First-principles data

- Al6Pt3Ca (P21/m): r2SCAN optical absorption per unit volume of a small spherical particle in water between 400 and 700 nm 21 μm²/μm³, optical absorption per unit volume of a small spherical particle in water between 700 and 1350 nm 6.4 μm²/μm³
- Pt5PdP (P4/mmm): r2SCAN g(EF) 0.74 per eV per atom
- SrRhSi2 (Cmcm): r2SCAN 4d orbital population per Rh atom (occupied states) 8.5, occupied Rh 4d band center relative to the Fermi level -3.34 eV, 3p orbital population per Si atom (occupied states) 3.0, occupied Si 3p band center relative to the Fermi level -3.35 eV
- Bi3ScBa3 (P21/c): r2SCAN+rVV10 me* (26° from [101]) 1.7 m₀, electron effective mass along [010] 1.8 m₀, me* (6° from [10−1]) 2.5 m₀
- Rh2PtK2Se6 (C2/m): r2SCAN+rVV10 avg. Bader charge (K) 0.80 e, avg. Bader charge (Pt) 0.20 e, avg. Bader charge (Rh) 0.36 e, avg. Bader charge (Se) -0.42 e
- C8H10MnN12 (P-1): r2SCAN+rVV10 energy above the hull (EAH) 242 meV atom⁻¹, cohesive energy 4.70 eV per atom, density ρ 1.77 g/cm^3
- LaCo2Zn3 (Pmma): r2SCAN (remark: metallic, and in good metals electrons carry most of the heat) Pugh's ratio B/G 1.96, vl 4.39 km/s, transverse wave speed cT 2.42 km/s, average sound velocity 2.70 km/s, θD 315 K, lower limit of lattice thermal conductivity 0.79 W/mK
- MoCrK2N4 (P1): r2SCAN shifted to the HSE06 gap n at 589 nm along the indicatrix axis 25° from the crystallographic c axis 4.54, refractive index n at 40° from [010] (λ = 589 nm) 4.84, refractive index at 589 nm in a direction 17° from the a axis 4.96
- Cs2RaZn3F12 (R-3m): HSE06 theoretical bandgap energy 0.00 eV
- C12H16Cl2O2 (P21/c): r2SCAN+rVV10 3p orbital population per Cl atom (occupied states) 5.1, normalized first moment of the occupied Cl 3p projected density of states about the VBM -3.31 eV
- PtRhCr2 (I-4m2): r2SCAN g(EF) 1.03 per eV per atom
- CuCo6P4 (P-6m2): r2SCAN single-crystal elastic constant C11 384 GPa, single-crystal elastic constant C12 155 GPa, single-crystal elastic constant C13 163 GPa, single-crystal elastic constant C33 318 GPa, single-crystal elastic constant C44 91.0 GPa
- Sc2FeIr5B2 (P4/mbm): r2SCAN g(EF) 0.24 per eV per atom
- MoO5P (Cc): r2SCAN+U maximum spin moment within an atomic sphere 0.43 Bohr magnetons, energy difference E_non-AM − EAM between the most stable non-altermagnetic and altermagnetic orders -4.5 meV per magnetic atom
- In4Rh2CaBa (Amm2): r2SCAN EFG tensor eigenvalue Vzz for Ba 3.74 ×10²¹ V/m², EFG asymmetry parameter η at the Ba site 0.17, Ba quadrupolar coupling magnitude 21.3 MHz, maximum barium nuclear quadrupole resonance (NQR) frequency 10.7 MHz, EFG tensor eigenvalue Vzz for Ca -3.18 ×10²¹ V/m², EFG asymmetry parameter η at the Ca site 0.75
- PdRu2Sc8 (Imm2): r2SCAN interband ε2 at 3 eV 16, interband ε2 at 5 eV 7.6